Simulation summary

At the harmonic transition-state theory on RPBE//rev-vdW-DF2 level, the elementary step MoF5* + SiI3* → MoF4* + SiFI3* on Si-terminated Mo5Si3(110) shows a log10 of the forward rate constant in s⁻¹ (200 °C, per site at unit coverages) of 7.0, a log10 of the forward rate constant in s⁻¹ (300 °C, per site at unit coverages) of 8.1 and a log10 of the forward rate constant in s⁻¹ (400 °C, per site at unit coverages) of 9.0.
According to harmonic transition-state theory on RPBE//rev-vdW-DF2, the MoSi2(110) surface step CH3Cl(a) → CH3(a) + Cl(a) (tetragonal phase, Mo/Si-terminated) has a log10 of the forward rate constant in s⁻¹ (200 °C) of 7.7, a log10 of the forward rate constant in s⁻¹ (300 °C) of 8.9, a log10 of the forward rate constant in s⁻¹ (400 °C) of 9.7, a log10 of the backward rate constant in s⁻¹ (300 °C, per site at unit coverages) of 0.6 and a log10 of the reaction probability per collision from the gas (300 °C) of -5.8.
At the harmonic transition-state theory on rev-vdW-DF2 level, metal–ligand bond scission on Rh(111) (Rh(cyclo[C(CHCH3)CHCHCHCH])(cod)* → Rh(cod)* + cyclo[C(CHCH3)CHCHCHCH]*) (cod: 1,5-cyclooctadiene) (remark: this method missed its lab check on barriers; an adsorbate's ring lies on the surface, and has nearly left its metal) shows a log10 of the forward rate constant in s⁻¹ (200 °C) of 12.8, a log10 of the forward rate constant in s⁻¹ (300 °C) of 12.9 and a log10 of the forward rate constant in s⁻¹ (400 °C) of 12.9.
According to harmonic transition-state theory on optB88-vdW//rev-vdW-DF2, the reaction ScI* → Sc* + I* on Sc/Si-terminated ScSi(010) (axes c < a < b) (remark: the same calculation in rev-vdW-DF2 missed its lab check on barriers) has a log10 of the forward rate constant in s⁻¹ (200 °C) of 6.1, a log10 of the forward rate constant in s⁻¹ (300 °C) of 7.2, a log10 of the forward rate constant in s⁻¹ (400 °C) of 7.9 and a log10 of the backward rate constant in s⁻¹ (300 °C, per site at unit coverages) of 10.2.
At the harmonic transition-state theory on r²SCAN+rVV10//rev-vdW-DF2 level, the cleavage of adsorbed HCOOH to adsorbed HCOO plus adsorbed H on Mo(110) precovered to 1.1 PhMe per nm² (in-plane cell area 1.75 nm²) (remark: the same calculation in rev-vdW-DF2 missed its lab check on clean surfaces' barriers) shows a log10 of the forward rate constant in s⁻¹ (200 °C) of 8.8, a log10 of the forward rate constant in s⁻¹ (300 °C) of 9.6, a log10 of the forward rate constant in s⁻¹ (400 °C) of 10.1 and a log10 of the backward rate constant in s⁻¹ (300 °C, per site at unit coverages) of -2.9.
According to harmonic transition-state theory on r²SCAN+rVV10//rev-vdW-DF2, the reaction SiH3N(CH3)2* → N(CH3)2* + SiH3* on Ni-terminated δ-Ni2Si(100) (axes b < a < c) precovered with 3.8 N(CH3)2 per nm² (in-plane cell area 1.05 nm²) (remark: the same calculation in rev-vdW-DF2 missed its lab check on clean surfaces' barriers; the surface itself rearranges; the layer rearranges into a higher form than its reference, and a lower one may exist; the barrier may be too high, as the path starts above the reactants' lowest state; may include the slab's own magnetism; may be too fast, as any rise to the separated fragments isn't counted) has a log10 of the forward rate constant in s⁻¹ (200 °C) of -8.0, a log10 of the forward rate constant in s⁻¹ (300 °C) of -4.6 and a log10 of the forward rate constant in s⁻¹ (400 °C) of -2.3.
At the harmonic transition-state theory on rev-vdW-DF2 level, the reaction CH3CH2OH* → CH3CHOH* + H* on Ru(0001) precovered with 2.5 acac per nm² (1.59 nm² cell, acac: acetylacetonate) (remark: this method missed its lab check on clean surfaces' barriers) shows a log10 of the forward rate constant in s⁻¹ (200 °C) of 4.5, a log10 of the forward rate constant in s⁻¹ (300 °C) of 5.9, a log10 of the forward rate constant in s⁻¹ (400 °C) of 7.0 and a log10 of the backward rate constant in s⁻¹ (300 °C, per site at unit coverages) of 5.7.
At the harmonic transition-state theory on optB88-vdW//rev-vdW-DF2 level, the reaction Rh(PF3)2* → Rh(PF3)* + PF3* on Si-terminated MnP-type RhSi(011) (axes b < a < c) precovered with 12.6 Si per nm² (1.58 nm² cell) (remark: the same calculation in rev-vdW-DF2 missed its lab check on clean surfaces' barriers; the barrier may be too high, as the path starts above the reactants' lowest state; the search may have missed a lower arrangement of the layer) shows a log10 of the forward rate constant in s⁻¹ (200 °C) of 6.2, a log10 of the forward rate constant in s⁻¹ (300 °C) of 7.4, a log10 of the forward rate constant in s⁻¹ (400 °C) of 8.2 and a log10 of the backward rate constant in s⁻¹ (300 °C, per site at unit coverages) of 7.1.
According to harmonic transition-state theory on RPBE//rev-vdW-DF2, the dissociation of adsorbed CH3C(CH)NH2 into adsorbed CH3C(C)NH2 and H on the Co/Si-terminated CoSi2(110) surface has a log10 of the forward rate constant in s⁻¹ (200 °C) of 4.5, a log10 of the forward rate constant in s⁻¹ (300 °C) of 6.4, a log10 of the forward rate constant in s⁻¹ (400 °C) of 7.8 and a log10 of the backward rate constant in s⁻¹ (300 °C, per site at unit coverages) of 5.9.
According to harmonic transition-state theory on RPBE//rev-vdW-DF2, the reaction HI* → H* + I* on Si-terminated Mo3Si(110) precovered with 6.7 I per nm² (1.35 nm² cell) has a log10 of the forward rate constant in s⁻¹ (200 °C) of 3.4, a log10 of the forward rate constant in s⁻¹ (300 °C) of 5.1, a log10 of the forward rate constant in s⁻¹ (400 °C) of 6.2 and a log10 of the backward rate constant in s⁻¹ (300 °C, per site at unit coverages) of 9.8.
According to harmonic transition-state theory on rev-vdW-DF2, the reaction Ni(EtCp)2* → Ni(cyclo[C(CHCH3)CHCHCHCH])(EtCp)* + H* on Ni/Si-terminated NiSi(111) precovered with 2.6 H per nm² (in-plane cell area 1.54 nm²) (remark: this method missed its lab check on clean surfaces' barriers; may be too fast, as any rise to the separated fragments isn't counted) has a log10 of the forward rate constant in s⁻¹ (200 °C) of 4.9, a log10 of the forward rate constant in s⁻¹ (300 °C) of 6.4 and a log10 of the forward rate constant in s⁻¹ (400 °C) of 7.5.
According to harmonic transition-state theory on rev-vdW-DF2, *AlF2I → *AlF2 + *I on NiAl(100) (Al-terminated) (remark: this method missed its lab check on barriers) has a log10 of the forward rate constant in s⁻¹ (200 °C) of 11.3, a log10 of the forward rate constant in s⁻¹ (300 °C) of 11.6, a log10 of the forward rate constant in s⁻¹ (400 °C) of 11.8, a log10 of the backward rate constant in s⁻¹ (300 °C, per site at unit coverages) of 10.3 and a log10 of the reaction probability per collision from the gas (300 °C) of 0.0.
At the harmonic transition-state theory on rev-vdW-DF2 level, the dissociation of adsorbed SiH2I2 into adsorbed SiH2I and adsorbed I on the Si-terminated (011) surface of IrSi (b < a < c setting) precovered with 5.1 F per nm² (in-plane cell area 1.57 nm²) (remark: this method missed its lab check on clean surfaces' barriers; it may split as it lands) shows a log10 of the forward rate constant in s⁻¹ (200 °C) of 6.7, a log10 of the forward rate constant in s⁻¹ (300 °C) of 7.7 and a log10 of the forward rate constant in s⁻¹ (400 °C) of 8.4.
At the harmonic transition-state theory on r²SCAN+rVV10//rev-vdW-DF2 level, the reaction SiH3N(CH3)2* → SiH2N(CH3)2* + H* on Si-terminated NbSi2(10-12) precovered with 7.8 CH3 per nm² (in-plane cell area 1.53 nm²) (remark: the same calculation in rev-vdW-DF2 missed its lab check on clean surfaces' barriers; the surface itself rearranges; may include a further rebuilding of the surface; getting through the layer probably has a higher barrier; may be too fast, as any rise to the separated fragments isn't counted) shows a log10 of the forward rate constant in s⁻¹ (200 °C) of 6.2, a log10 of the forward rate constant in s⁻¹ (300 °C) of 7.0, a log10 of the forward rate constant in s⁻¹ (400 °C) of 7.5 and a log10 of the reaction probability per collision from the gas (300 °C, if the layer doesn't block it) of -6.5.
At the harmonic transition-state theory on RPBE//rev-vdW-DF2 level, the reaction HfCl* → Hf* + Cl* on the Hf/N-terminated HfN(100) surface shows a log10 of the forward rate constant in s⁻¹ (200 °C) of 4.1, a log10 of the forward rate constant in s⁻¹ (300 °C) of 5.6, a log10 of the forward rate constant in s⁻¹ (400 °C) of 6.6 and a log10 of the backward rate constant in s⁻¹ (300 °C, per site at unit coverages) of 9.3.
At the harmonic transition-state theory on RPBE//rev-vdW-DF2 level, the reaction CH3CH(CH3)CH(CH3)CH3* → CH3CH(CH3)C(CH3)CH3* + H* on Al/Ru-terminated RuAl(110) (remark: the reactant is unbound in this method, so this means little) shows a log10 of the forward rate constant in s⁻¹ (200 °C) of 0.4, a log10 of the forward rate constant in s⁻¹ (300 °C) of 2.5 and a log10 of the forward rate constant in s⁻¹ (400 °C) of 4.0.
At the harmonic transition-state theory on optB88-vdW//rev-vdW-DF2 level, the reaction SiH3Cl* → SiH3* + Cl* on Si-terminated C54-TiSi2(111) precovered with 5.9 I per nm² (1.36 nm² cell) (remark: the same calculation in rev-vdW-DF2 missed its lab check on clean surfaces' barriers; the layer has a lower arrangement that the search missed; the surface itself rearranges; the path may rise further; only an estimate, as no saddle converged) shows a log10 of the forward rate constant in s⁻¹ (200 °C) of 3.4, a log10 of the forward rate constant in s⁻¹ (300 °C) of 4.7, a log10 of the forward rate constant in s⁻¹ (400 °C) of 5.6 and a log10 of the reaction probability per collision from the gas (300 °C, if the layer doesn't block it) of -6.8.
At the harmonic transition-state theory on optB88-vdW//rev-vdW-DF2 level, the reaction Ir(CO)2* → Ir(CO)* + CO* on Ir(100) (remark: the same calculation in rev-vdW-DF2 missed its lab check on barriers; DFT didn't follow the whole path) shows a log10 of the forward rate constant in s⁻¹ (200 °C) of 11.6, a log10 of the forward rate constant in s⁻¹ (300 °C) of 11.7, a log10 of the forward rate constant in s⁻¹ (400 °C) of 11.8 and a log10 of the backward rate constant in s⁻¹ (300 °C, per site at unit coverages) of 9.7.
At the harmonic transition-state theory on RPBE//rev-vdW-DF2 level, the reaction AlH3(N(CH3)3)* → AlH2(N(CH3)3)* + H* on Al/Sc-terminated Al3Sc(111) precovered with 3.4 N(CH3)2 per nm² (in-plane cell area 1.16 nm²) (remark: the layer rearranges into a higher form than its reference, and a lower one may exist; an adsorbed state may be short-lived; may be too fast, as any rise to the separated fragments isn't counted; the reactant is unbound in this method, so this means little) shows a log10 of the forward rate constant in s⁻¹ (200 °C) of 11.9, a log10 of the forward rate constant in s⁻¹ (300 °C) of 12.1 and a log10 of the forward rate constant in s⁻¹ (400 °C) of 12.3.
According to harmonic transition-state theory on r²SCAN+rVV10//rev-vdW-DF2, the reaction Pt(CH3)2(CO)2* + H* → Pt(CH3)(CO)2* + CH4* on Si-terminated PtSi(011) (axes b < a < c) precovered with 2.5 H per nm² (1.58 nm² cell) (remark: the same calculation in rev-vdW-DF2 missed its lab check on clean surfaces' barriers; it may split as it lands; may be too fast, as any rise to the separated fragments isn't counted) has a log10 of the forward rate constant in s⁻¹ (200 °C, per site at unit coverages) of 0.3, a log10 of the forward rate constant in s⁻¹ (300 °C, per site at unit coverages) of 2.5 and a log10 of the forward rate constant in s⁻¹ (400 °C, per site at unit coverages) of 4.1.
According to harmonic transition-state theory on RPBE//rev-vdW-DF2, the reaction Ti(CH3)Cl3* + H* → Ti(CH3)Cl2* + HCl* on Al-terminated Al3Ti(110) precovered with 17.1 H per nm² (1.4 nm² cell) (remark: the barrier may be too high, as the path starts above the reactants' lowest state; the surface itself rearranges; the layer rearranges into a higher form than its reference, and a lower one may exist; the search may have missed a lower arrangement of the layer; a lower path, on which other bonds change too, may exist; may be too fast, as any rise to the separated fragments isn't counted) has a log10 of the forward rate constant in s⁻¹ (200 °C, per site at unit coverages) of -18.7, a log10 of the forward rate constant in s⁻¹ (300 °C, per site at unit coverages) of -13.3 and a log10 of the forward rate constant in s⁻¹ (400 °C, per site at unit coverages) of -9.5.
According to harmonic transition-state theory on r²SCAN+rVV10//rev-vdW-DF2, the reaction Mo(N(CH3)2)2N* → Mo(N(CH3)2)2* + N* on Mo/N-terminated β-Mo2N(001) (remark: the same calculation in rev-vdW-DF2 missed its lab check on barriers) has a log10 of the forward rate constant in s⁻¹ (200 °C) of -2.6, a log10 of the forward rate constant in s⁻¹ (300 °C) of 0.2, a log10 of the forward rate constant in s⁻¹ (400 °C) of 2.2 and a log10 of the backward rate constant in s⁻¹ (300 °C, per site at unit coverages) of 2.2.
According to harmonic transition-state theory on rev-vdW-DF2, the surface step NiHCl* + H* → NiCl* + H2* on the (111) face of nickel (remark: this method missed its lab check on barriers) has a log10 of the forward rate constant in s⁻¹ (200 °C, per site at unit coverages) of 3.2, a log10 of the forward rate constant in s⁻¹ (300 °C, per site at unit coverages) of 5.1, a log10 of the forward rate constant in s⁻¹ (400 °C, per site at unit coverages) of 6.5 and a log10 of the backward rate constant in s⁻¹ (300 °C, per site at unit coverages) of 12.5.
According to harmonic transition-state theory on r²SCAN+rVV10//rev-vdW-DF2, the reaction AlH(CH3)I* → AlHI* + CH3* on Al/Cu-terminated θ-CuAl2(101) (remark: the same calculation in rev-vdW-DF2 missed its lab check on barriers) has a log10 of the forward rate constant in s⁻¹ (200 °C) of 5.8, a log10 of the forward rate constant in s⁻¹ (300 °C) of 6.9, a log10 of the forward rate constant in s⁻¹ (400 °C) of 7.7, a log10 of the backward rate constant in s⁻¹ (300 °C, per site at unit coverages) of 8.8 and a log10 of the reaction probability per collision from the gas (300 °C) of 0.0.